Relaxed structures from a DFT study of C on Si's site near the interface of SiO2 on 4H-SiC(1-100)

They can include metastable forms and reference structures, such as a clean host or a free molecule. Learned potentials proposed many of the starting structures, and made any amorphous part.

A periodic cell (C161H8O138Si223, charge +1, net moment 1 μB), relaxed in HSE06:
530
Lattice="12.3112 10.0772 0 -12.3112 10.0772 0 -0.1149 0.7693 25.09" pbc="T T T"
Si -4.68 5.145 0.224
Si 4.536 5.267 0.192
C -4.546 7.052 0.214
C 7.768 7.057 0.208
C -7.706 7.174 0.18
C 1.498 7.169 0.249
C 4.614 7.18 0.167
H -9.268 10.017 0.186
H 3.04 10.019 0.184
Si -4.68 15.229 0.208
Si 4.526 15.338 0.188
C 1.493 17.251 0.249
Si 1.488 5.279 0.326
Si 1.482 15.361 0.329
Si -1.561 5.13 0.378
C -1.567 7.02 0.382
Si -1.559 15.212 0.369
C -1.566 17.104 0.372
Si 3.035 2.773 1.142
Si -9.253 7.751 1.146
Si -6.143 7.753 1.071
Si 3.063 7.752 1.14
Si 6.171 7.76 1.065
Si -6.21 12.751 1.149
Si 3.028 12.851 1.137
C -6.23 14.639 1.065
C -3.153 14.607 1.145
C 6.073 14.641 1.072
Si -0.009 2.639 1.174
Si -3.12 2.685 1.247
C -3.153 4.529 1.161
C -0.003 4.524 1.187
C 3.042 4.667 1.198
Si -3.094 7.743 1.213
Si -0.026 7.747 1.191
Si 9.219 7.748 1.207
C -9.261 9.62 1.21
C -6.137 9.638 1.175
C -3.113 9.64 1.197
C -0.069 9.625 1.21
C 3.049 9.62 1.208
C 6.174 9.643 1.173
C 9.199 9.644 1.195
Si -0.012 12.715 1.173
Si -3.12 12.761 1.242
Si 6.099 12.756 1.153
C -0.008 14.603 1.188
C 3.035 14.743 1.198
Si -0.027 17.829 1.191
C -0.07 19.707 1.208
C 1.535 2.078 2.044
Si -7.712 10.269 2.034
Si 4.597 10.271 2.031
C -7.753 12.167 2.018
C 1.532 12.154 2.043
C 4.553 12.169 2.014
C -1.561 2.071 2.086
Si -10.805 10.263 2.053
Si -4.641 10.255 2.102
Si -1.582 10.252 2.109
Si 1.505 10.262 2.053
Si 7.67 10.258 2.101
Si 10.73 10.255 2.108
C -1.563 12.147 2.084
C -4.673 12.151 2.077
C 7.637 12.153 2.08
Si -6.201 5.209 2.89
Si -3.127 5.205 2.936
Si 6.114 5.208 2.884
C -6.159 7.107 2.868
C 3.057 7.131 2.926
C 6.153 7.108 2.861
Si -3.127 15.282 2.926
C -0.023 17.172 2.949
C 3.055 17.208 2.931
Si -0.023 5.194 2.958
Si 3.05 5.245 2.958
C -3.101 7.1 2.963
C -0.022 7.094 2.951
Si -0.025 15.271 2.958
Si 3.047 15.321 2.959
C -3.099 17.178 2.956
Si -1.564 2.699 3.844
Si 1.518 2.702 3.824
C -4.666 4.589 3.814
C -1.578 4.586 3.828
C 1.516 4.591 3.85
C 4.589 4.594 3.812
Si -7.706 7.746 3.792
Si -4.645 7.729 3.822
Si -1.56 7.726 3.844
Si 1.516 7.742 3.829
Si 4.607 7.747 3.786
Si 7.668 7.73 3.815
C -10.806 9.63 3.829
C -7.712 9.634 3.813
C 1.503 9.629 3.829
C 4.598 9.635 3.81
Si -7.736 12.781 3.806
Si -4.656 12.777 3.835
Si -1.566 12.775 3.842
Si 1.515 12.779 3.823
Si 4.572 12.782 3.804
Si 7.654 12.778 3.837
C -4.664 14.665 3.808
C -1.58 14.662 3.823
C 1.513 14.668 3.85
C 4.585 14.672 3.816
Si -1.56 17.804 3.841
Si 1.515 17.819 3.831
C -4.64 9.617 3.857
C -1.571 9.615 3.863
C 7.672 9.618 3.854
C 10.741 9.616 3.861
Si -0.026 0.182 4.726
C -0.024 2.078 4.717
Si -9.259 10.258 4.703
Si -6.184 10.26 4.713
Si -3.105 10.255 4.739
Si -0.028 10.258 4.727
Si 3.05 10.258 4.7
Si 6.126 10.262 4.708
Si 9.208 10.257 4.735
C -9.263 12.153 4.706
C -6.196 12.153 4.696
C -3.108 12.152 4.721
C -0.027 12.155 4.716
C 3.045 12.154 4.704
C 6.113 12.155 4.694
C 9.204 12.154 4.722
Si -4.653 5.225 5.594
Si -1.572 5.224 5.603
Si 1.507 5.225 5.62
Si 4.589 5.226 5.585
C -7.714 7.122 5.579
C -4.644 7.116 5.598
C -1.564 7.114 5.616
C 1.511 7.119 5.61
C 4.598 7.122 5.573
C 7.669 7.116 5.59
Si -4.651 15.301 5.587
Si -1.573 15.301 5.598
Si 1.505 15.303 5.62
Si 4.587 15.303 5.59
C -1.563 17.191 5.612
C 1.512 17.196 5.613
Si -0.032 2.708 6.486
C -3.106 4.596 6.486
C -0.041 4.597 6.503
C 3.053 4.596 6.497
Si -6.179 7.745 6.477
Si -3.104 7.743 6.493
Si -0.031 7.743 6.503
Si 3.057 7.742 6.478
Si 6.133 7.746 6.467
C -9.263 9.631 6.482
C -6.18 9.632 6.485
C -3.098 9.631 6.508
C -0.031 9.63 6.5
C 3.045 9.631 6.478
C 6.131 9.633 6.478
C 9.216 9.633 6.503
Si -9.268 12.782 6.473
Si -6.187 12.781 6.46
Si -3.102 12.782 6.491
Si -0.036 12.784 6.485
Si 3.04 12.784 6.471
Si 6.122 12.783 6.458
Si 9.211 12.785 6.492
C -6.191 14.669 6.465
C -3.107 14.672 6.481
C -0.044 14.673 6.5
C 3.05 14.674 6.5
C 6.118 14.67 6.47
Si -3.102 17.822 6.485
Si -0.03 17.82 6.501
Si 3.058 17.819 6.485
C -0.027 19.708 6.498
Si 4.586 10.264 7.346
C -7.723 12.156 7.33
C 4.585 12.158 7.324
C 7.663 12.161 7.349
C -1.558 2.092 7.397
C 1.499 2.082 7.361
Si -10.802 10.265 7.374
Si -7.722 10.261 7.356
Si -4.64 10.265 7.37
Si -1.56 10.268 7.396
Si 1.506 10.265 7.373
Si 7.672 10.268 7.36
Si 10.755 10.271 7.389
C -4.647 12.158 7.352
C -1.562 12.167 7.396
C 1.495 12.159 7.359
C -6.171 7.121 8.247
C 6.141 7.121 8.236
Si -6.19 15.306 8.227
Si 6.118 15.307 8.235
Si -3.103 5.234 8.263
Si -0.051 5.231 8.283
Si 3.052 5.227 8.279
C -3.101 7.126 8.27
C -0.039 7.123 8.288
C 3.058 7.121 8.264
Si -3.103 15.31 8.255
Si -0.052 15.307 8.279
Si 3.049 15.305 8.284
C -3.1 17.203 8.261
C -0.038 17.2 8.286
C 3.058 17.199 8.274
Si 1.489 2.704 9.127
C -4.657 4.603 9.094
C 1.489 4.594 9.15
Si -7.693 7.737 9.144
Si 1.511 7.749 9.147
Si 4.616 7.739 9.125
Si -4.639 7.754 9.147
Si 7.674 7.757 9.13
C -7.716 9.622 9.124
C -4.632 9.639 9.143
C 4.591 9.622 9.11
C 7.681 9.642 9.13
Si -7.719 12.787 9.078
Si -4.648 12.789 9.115
Si 1.484 12.78 9.125
Si 4.588 12.791 9.072
Si 7.661 12.795 9.111
C -4.656 14.677 9.089
Si -1.555 2.722 9.183
C -1.584 4.613 9.214
C 4.608 4.599 9.163
Si -1.581 7.754 9.181
C -10.807 9.635 9.154
C -1.555 9.644 9.176
C 1.5 9.636 9.153
C 10.762 9.646 9.167
Si -1.561 12.795 9.181
C -1.586 14.687 9.207
C 1.482 14.671 9.152
C 4.602 14.679 9.17
Si -1.58 17.834 9.171
Si 1.51 17.826 9.151
C -9.258 12.132 9.917
C 3.05 12.132 9.909
C 6.105 12.158 9.944
Si -9.25 10.235 10.008
Si 3.058 10.236 10
Si -6.182 10.27 9.99
Si -3.097 10.281 10.04
Si 6.124 10.278 9.965
Si 9.22 10.288 10.021
C -6.2 12.155 9.954
C -3.118 12.164 10.017
C 9.195 12.169 10.008
C -0.01 2.108 10.113
Si -0.023 10.277 10.082
C -0.018 12.181 10.106
Si -0.017 20.358 10.077
Si -4.668 5.246 10.837
Si -4.663 15.322 10.826
Si 1.481 5.246 10.912
C -7.653 7.123 10.933
C -4.636 7.144 10.93
C 1.517 7.136 10.926
C 4.657 7.124 10.909
C 7.677 7.146 10.913
Si 1.472 15.32 10.917
C 1.509 17.211 10.932
Si 4.646 5.231 10.965
Si -1.597 5.27 11.019
C -1.6 7.162 10.99
Si -1.6 15.342 11.006
Si 4.638 15.307 10.98
C -1.602 17.237 10.979
Si -9.27 12.79 11.612
Si 3.03 12.785 11.606
C 3.036 4.601 11.734
C 6.134 9.697 11.728
Si -6.24 12.763 11.701
Si 6.06 12.769 11.692
C 3.019 14.673 11.744
C -3.197 4.583 11.78
Si 3.107 7.712 11.759
Si -6.139 7.814 11.826
Si -0.03 7.772 11.804
Si 6.163 7.825 11.78
C -9.236 9.581 11.794
C 3.075 9.582 11.785
C -6.174 9.69 11.76
C -3.094 9.706 11.83
C 9.226 9.712 11.809
Si -3.104 12.77 11.785
Si 9.21 12.785 11.772
C -6.103 14.641 11.844
C 6.199 14.637 11.843
C -3.194 14.652 11.771
Si 3.102 17.783 11.772
Si -3.139 17.915 11.833
Si -0.037 17.851 11.802
Si -0.004 2.77 11.93
C -0.046 4.664 11.931
Si -3.14 7.828 11.86
C -0.017 9.635 11.883
Si -0.018 12.832 11.918
C -0.063 14.732 11.932
C -0.011 19.716 11.875
Si -7.718 10.295 12.647
Si 4.593 10.296 12.633
Si 7.649 10.368 12.605
C 1.609 12.136 12.648
C -7.787 12.189 12.587
C -4.708 12.213 12.636
C 4.512 12.186 12.591
C 7.603 12.223 12.601
C -1.578 2.106 12.698
C 1.631 2.071 12.674
Si -10.735 10.242 12.689
Si 1.572 10.232 12.686
Si -4.664 10.341 12.669
C -1.58 12.168 12.71
Si -1.554 10.293 12.782
Si 10.769 10.315 12.754
O -3.628 4.944 13.137
O -3.611 15.039 13.127
O 3.282 6.948 13.216
O 3.245 17.007 13.225
O -0.065 7.12 13.309
O -0.114 17.188 13.307
Si 2.992 5.359 13.428
O 6.357 7.529 13.414
Si 2.95 15.42 13.447
O -5.926 7.507 13.452
O -3.338 7.568 13.488
Si -5.151 14.542 13.487
Si 7.141 14.521 13.503
O -3.356 17.67 13.469
Si 0.089 5.527 13.615
Si 0.046 15.597 13.613
H -1.654 2.483 13.727
H -1.653 12.557 13.733
O 2.109 12.613 13.929
O -4.996 12.94 13.872
O 7.312 12.908 13.852
O 2.163 2.533 13.959
H 4.647 9.838 14.036
O 7.601 9.779 14.127
H -7.681 9.853 14.056
Si -8.51 12.897 14.123
Si 3.747 12.872 14.124
O 1.575 5.262 14.181
Si 7.628 8.159 14.229
O -10.575 9.748 14.226
O -4.699 9.726 14.181
O 1.747 9.736 14.223
O 1.52 15.335 14.2
O 4.022 4.453 14.307
Si -4.65 8.097 14.317
O 10.858 9.86 14.331
O 3.958 14.498 14.33
O -1.505 9.815 14.351
O -0.893 5.134 14.834
O -5.638 15.247 14.841
O -0.979 15.205 14.833
O 6.575 15.168 14.834
O 4.161 12.204 15.512
O -7.98 12.285 15.499
Si -10.501 9.031 15.666
Si 1.783 9.054 15.681
O 2.851 17.86 15.722
O 2.843 7.801 15.76
O 7.616 7.93 15.831
Si -1.055 19.546 15.843
O -4.638 7.795 15.904
Si -1.16 9.457 15.894
O 0.246 8.645 16.016
O 0.275 18.616 15.951
O -1.176 3.103 16.436
Si -0.893 4.694 16.388
Si -1.083 14.84 16.39
Si 6.109 15.238 16.374
Si -6.106 15.321 16.362
O -7.169 6.459 16.481
O 5.228 6.511 16.54
O 9.953 8.804 16.537
O -2.347 8.658 16.62
O -1.57 13.335 16.635
O -0.994 10.824 16.732
Si -8.274 7.567 16.821
Si 4.042 7.591 16.848
O -9.961 10.122 16.753
O 2.303 10.142 16.774
O 11.627 10.72 16.76
Si 4.114 12.969 16.939
Si -7.972 12.99 16.953
O 5.383 13.939 17.006
O -6.661 13.971 17.038
O -4.514 15.38 17.038
O -2.325 15.808 17.05
O 0.546 4.944 17.137
Si 8.469 8.561 17.064
O -7.625 9.057 17.085
O 4.657 9.091 17.122
O 2.819 13.934 17.097
O 3.095 3.922 17.162
O -4.824 5.159 17.171
O -2.112 5.396 17.162
Si -3.799 8.292 17.233
O 0.298 15.08 17.208
C -3.53 16.107 17.343
Si -0.492 2.051 17.449
Si -0.817 12.18 17.517
O 1.055 2.448 17.686
Si -8.646 10.183 17.719
O 0.739 12.568 17.668
Si 1.634 3.953 17.849
Si 3.596 10.191 17.756
O 7.75 9.7 17.947
O -8.026 11.681 17.915
Si 1.406 14.029 17.852
Si -3.496 5.458 17.996
O -4.56 9.526 18.011
O 4.13 11.707 17.966
O -3.727 17.212 17.986
O 3.298 7.122 18.206
O 3.257 17.226 18.181
O -3.651 7.061 18.309
O -1.169 2.114 18.903
O -1.403 12.197 19.012
O -3.464 4.314 19.161
O -9.041 9.617 19.191
O 3.209 9.594 19.213
O -3.719 13.899 19.183
O 1.864 4.326 19.398
O 1.704 14.371 19.393
Si -8.998 8.024 19.543
Si 8.01 10.182 19.527
Si 3.346 8.009 19.565
O -2.719 9.634 19.628
O 9.567 9.713 19.603
Si -4.316 9.959 19.584
O 7.898 11.819 19.824
O -4.532 11.548 20.053
O -7.577 7.67 20.204
O 4.819 7.739 20.157
Si 8.58 13.284 20.338
O -0.609 8.06 20.363
O 7.013 9.247 20.447
O 2.014 17.72 20.392
O -0.665 18.188 20.36
Si -0.974 2.127 20.509
O 2.093 7.579 20.453
O -5.292 9.037 20.509
Si -3.862 12.983 20.545
Si -1.077 12.149 20.605
Si -1.66 19.418 20.749
Si -1.618 9.278 20.752
Si 1.255 4.297 20.894
Si 1.142 14.385 20.912
O 0.26 3.028 21.012
O -0.73 10.62 21.002
O 11.528 10.677 21.017
O -2.351 2.762 21.052
O 0.437 5.686 21.097
Si 0.639 7.293 21.091
Si -6.273 7.883 21.121
Si 6.106 8.014 21.084
O 0.102 13.149 21.057
O 0.377 15.807 21.093
Si 0.59 17.414 21.073
O -5.5 6.472 21.293
O 6.924 6.614 21.251
O -2.473 12.611 21.285
O -4.503 14.19 21.479
O 7.827 14.162 21.497
O 2.475 4.107 21.971
O -2.609 8.941 21.972
O 9.654 8.963 21.954
O 2.385 14.183 21.965
Si -4.525 5.555 22.21
Si -4.504 15.682 22.186
O -3.124 6.409 22.337
O -3.079 16.485 22.349
O 5.493 8.318 22.536
O 0.65 7.881 22.58
O -6.85 8.24 22.575
O 0.634 17.984 22.568
Si -2.954 7.855 23.084
O -9.372 8.965 23.139
O 2.947 8.963 23.133
Si -2.944 17.949 23.08
Si 2.762 4.488 23.517
Si 2.726 14.568 23.507
Si -7.839 8.897 23.642
Si 4.484 8.915 23.629
Si 1.418 8.781 23.66
O -11.547 10.296 23.7
O 0.767 10.287 23.701
O -7.308 10.449 23.736
O 4.988 10.473 23.745
O -4.984 15.516 23.733
Si 1.409 18.865 23.659
O -4.971 5.399 23.766
O 4.107 5.403 23.775
O 4.079 15.476 23.767
O 1.475 5.402 23.92
O -4.322 8.209 23.925
O 7.996 8.211 23.919
O -1.809 10.926 23.917
O 10.497 10.939 23.911
O -4.651 10.967 23.877
O 7.656 10.968 23.881
O 1.451 15.49 23.921
H -1.625 15.565 24.048
H -1.64 5.481 24.057
O -1.677 8.072 24.063
O -1.669 18.175 24.055
Si -0.326 1.03 24.584
O 2.872 3.246 24.59
Si -0.322 11.099 24.588
Si -6.129 11.17 24.571
Si 6.181 11.183 24.572
Si -3.231 11.271 24.624
Si 9.077 11.278 24.624
O 2.848 13.327 24.582
O -0.088 2.645 24.785
O -0.09 12.716 24.785
O -6.351 12.778 24.762
O 5.96 12.788 24.765
O -3.221 12.891 24.831
O 9.088 12.897 24.836
